Computed values

Ba2Pd4In3Sn (space group P-4m2); DFT-r2SCAN; real part of the relative permittivity at 633 nm -13; imaginary permittivity ε″ at 633 nm 11
cubic ScZr6N8 (space group Fm-3m); DFT-r2SCAN; dip position in the reflection spectrum 520 nm; reflectance at the dip minimum 10 %